Simulation summary

At the SOGGA level, SnPd6Te2 in P-62m (remark: doubtful: it includes the strain energy of another functional's geometry) shows a formation energy of -0.39 eV atom⁻¹.

At the HSE06 hybrid DFT level, Hf substituting for Zr (17-fold site) in Zr5Ga3O in P63/mcm (1 in 20) (remark: doubtful: it includes the strain energy of another functional's geometry) shows a substitution energy E_sub of 0.26 eV.

According to GW (G0W0@r²SCAN), YScO3 (yttrium scandate) in Imma has a computed maximum gap around the Fermi energy of 5.583 eV and a computed energy gap between occupied and unoccupied states of 5.583 eV. When YScO3 (amorphous) is measured, the band gap is 6.0 eV (film).

At the BEEF-vdW level, a neutral aluminum self-interstitial in ordered SrZn2In0.5Al1.5 in P-4m2 (30-atom cell) shows a DOS near E_F (about ±0.4 eV) of 0.330 states/eV per atom.

According to r²SCAN+SOC, a neutral Ir vacancy (4-fold site) in Mo2Ir3B5 in Imm2 (50-atom cell, from the pure elements) (remark: doubtful: it includes the strain energy of another functional's geometry) has a formation enthalpy of 3.32 eV.

According to WC, CsKH2Br4 in I422 has a VRH shear modulus G of 4.74 GPa, a VRH Young's modulus of 12.64 GPa, a highest Γ-point phonon frequency of the simulation cell of 1131 cm⁻¹, a mixing energy relative to KHBr2 and CsHBr2 in the I4/mcm structure of 11.43 meV per atom and a ν_VRH of 0.332.

At the HSE06 hybrid DFT level, TcCoSr2O6(100) in I4/m (8.2 Å film) (remark: not the ground state) shows a maximum local spin moment of 2.895 μ_B.

According to DFT (PBEsol), Mn substituting for Cu in delafossite CuGaO2 in R-3m (14.3% Mn) has a total magnetic moment per cell of 4.074 μ_B and a maximum local spin moment of 3.422 μ_B.

According to MACE-MPA-0 (machine-learned potential), CoPd2Ni5 in R3m has a VRH shear modulus G of 88.66 GPa, a VRH Young's modulus of 231.7 GPa, a C11 of 337.1 GPa, a C12 of 147.9 GPa, a C13 of 118.1 GPa and a C33 of 354.7 GPa.

According to DFT-LDA, a neutral Ba vacancy (site 1 of 2) in Ba2AgCu in R3m (28-atom cell, from the pure elements) (remark: doubtful: it includes the strain energy of another functional's geometry) has a formation enthalpy of 2.61 eV.

At the r2SCAN meta-GGA level, Ir substituting for Pt in L10 CoPt in P4/mmm (25% Ir) shows a DOS near E_F (about ±0.4 eV) of 0.844 states/eV per atom, a spin polarisation in the vicinity of the Fermi level of -54.93 %, a total magnetic moment per cell of 10.24 μ_B and a maximum local spin moment of 2.161 μ_B.

According to HSE06 hybrid DFT, neutral antisite aluminum on the antimony sublattice in Al6P2As3Sb in Pm (72-atom cell, from the pure elements) has a formation enthalpy of 2.62 eV.

At the r²SCAN+SOC level, a neutral vacancy on the nitrogen sublattice (site 2 of 3) in Zr2Hf4C3N3 in Pmm2 (24-atom cell, from the pure elements) shows a formation enthalpy of 3.57 eV.

At the r2SCAN meta-GGA level, NiPtW(110) in I4mm (9.6 Å film) shows a DOS near E_F (about ±0.2 eV) of 0.889 states/eV per atom.

At the mBEEF level, Ga substituting for Si (site 4 of 8) in SnGeSi4 in Pm (1 in 16) shows a computed maximum gap around the Fermi energy of 0.352 eV and a computed energy gap between occupied and unoccupied states of 0.000 eV.

At the r2SCAN meta-GGA level, a neutral arsenic self-interstitial in ordered In0.25Ga0.75P0.5As0.5 in R3m (48-atom cell, from the pure elements) shows a formation enthalpy of 3.47 eV.

According to HISS, the (100) surface of Fe2Ir5Ni2 in C2/m (10.5 Å film) (remark: not the ground state) has a magnetic moment of 1.31 μB/atom.

According to optPBE-vdW, SnAuHf4N2 in P-6m2 has a DOS near E_F (about ±0.2 eV) of 0.378 states/eV per atom.

At the HSE06 hybrid DFT level, substitutional indium on the zinc site (next to 4 Te) in ordered Hg0.5Zn0.5Se0.5Te0.5 in P-4m2 (1 in 8) shows a substitution energy E_sub of 1.16 eV.

According to r2SCAN meta-GGA, the (100) surface of Cs2PdH4 in P42/mnm (12.2 Å film) has an E_vac − E_CBM of 1.13 eV.

At the r2SCAN meta-GGA level, the (010) surface of NiPS in Pca21 (11.0 Å film) shows a WF of 5.13 eV.

At the MACE-MPA-0 (machine-learned potential) level, substitutional aluminum on the nickel site in ZnNiIrNb in I-4m2 (1 in 8) shows a substitution energy E_sub of 0.03 eV.

According to PBEsol+DMFT, Ru2BaO8(110) in C2/m (9.4 Å film) has a largest screened d-shell local moment in the paramagnetic phase of 0.616 μ_B and a largest unscreened (instantaneous) d-shell local moment of 1.733 μ_B.

According to HSE06 hybrid DFT, IrLaCa2(001) in Pnma (9.8 Å film) has a DOS near E_F (about ±0.2 eV) of 0.563 states/eV per atom.

At the HSE06 hybrid DFT level, Ba substituting for Ca (12-fold site) in Ca3Au2Zn2Sb4 in P-3m1 (1 in 9) (remark: doubtful: it includes the strain energy of another functional's geometry) shows a substitution energy E_sub of -0.32 eV.

According to DFT (PBEsol), Sn2Pr in Cmmm has a cell length a of 4.525 angstrom, a lattice constant b of 14.79 angstrom, a lattice parameter c of 4.645 angstrom, a crystal density of 8.080 g/cm³, an average nearest-neighbor distance of 3.177 angstrom and a separation of the closest pair of atoms of 3.169 angstrom.

According to HSE06 hybrid DFT, Cu2CaSi in R-3m has a computed band-gap energy of 0.00 eV.

According to r2SCAN meta-GGA, Al2Cu2Co(110) in I4mm (6.3 Å film) has a WF of 4.76 eV.

At the r2SCAN meta-GGA level, ordered Ta0.5Nb0.5As0.75P1.25 in P1 shows a crystal density of 7.632 g/cm³, an average nearest-neighbor distance of 2.508 angstrom, a cell length a of 4.824 angstrom, a lattice constant b of 6.674 angstrom, a lattice parameter c of 6.929 angstrom and an average distance between As and its 6 nearest neighbours of 2.670 angstrom.

According to r2SCAN meta-GGA, Hg2CdSTe2(100) in Imm2 (6.7 Å film) has an ionization energy of 5.23 eV.

At the r2SCAN meta-GGA level, Li9SiGe2 in Immm shows a formation energy of -0.32 eV atom⁻¹.

According to r2SCAN meta-GGA, substitutional sulfur on the oxygen site in eta-carbide-type Ni2Ti4O (1 in 4) has a DOS near E_F (about ±0.4 eV) of 0.803 states/eV per atom, a spin polarisation in the vicinity of the Fermi level of 25.24 % and a maximum local spin moment of 0.486 μ_B.